Simulation summary

PBE+D3(BJ) run on ordered AuCl0.5I0.5 (P4mm, tetragonal) finished: calculated E_g = 0.00 eV
DFT-PBEsol run on RhCo (P-6m2), +1.2% biaxial strain in the (10-10) plane finished: magnetic moment = 1.21 Bohr magnetons per atom
DFT-PBE run on α′-Ag3In finished: electronic DOS in a window of about ±0.2 eV centered on the Fermi energy = 0.308 states/eV per atom, Fermi-surface average of v_F = 12.22 10⁵ m/s
MACE-MPA-0 (machine-learned potential) run on AlGa2Sb3 (Imm2, orthorhombic), +2% axial strain in the [100] direction finished: atomic volume = 30.1 Å³ per atom
DFT-PBEsol run on S8TaTi2V (Cmm2, orthorhombic), +1% equibiaxial strain in (100) finished: longest center-to-vertex distance in the V coordination polyhedron = 2.459 Å, strain along the (100) plane normal = -0.311 %
DFT-PBEsol run on HMoV (Cm, monoclinic), same cell size and shape as TiMoH finished: electronic DOS in a window of about ±0.2 eV centered on the Fermi energy = 0.553 states/eV per atom, Fermi-surface average of v_F = 3.949 10⁵ m/s
DFT-r2SCAN run on cubic perovskite F3KNi finished: largest atomic spin magnetic moment = 1.702 Bohr magnetons; vs measured: ordered moment = 2.2 μB (cubic, for Ni, 4.2 K)
CHGNet 0.3.0 (machine-learned potential) run on Li2MnF6 (P-31m) finished: structural energy difference relative to the P-3m1 form = -9.30 meV/atom
RPBE run on LiRuCd2 (Fm-3m), on the lattice of LiRuGa2 finished: electronic DOS in a window of about ±0.2 eV centered on the Fermi energy = 0.427 states/eV per atom, Fermi-surface average of v_F = 5.637 10⁵ m/s
DFT (LDA) run on FeLa2MnO6 (Fm-3m, cubic) finished: theoretical density = 7.490 g/cm^3, ⟨d_NN⟩ = 2.041 Å, unit-cell parameter a = 7.546 Å, average distance from the Fe site to its 6 nearest neighbors = 1.890 Å
PBE0@PBE run on Ag7LiO4 (C2/m, monoclinic), +3% biaxial strain parallel to (100), zero out-of-plane strain finished: calculated direct band gap = 1.967 eV
r2SCAN+D3(BJ) run on ordered GaP0.75As0.25 (P-4m2, tetragonal) finished: atomic volume = 20.8 Å³ per atom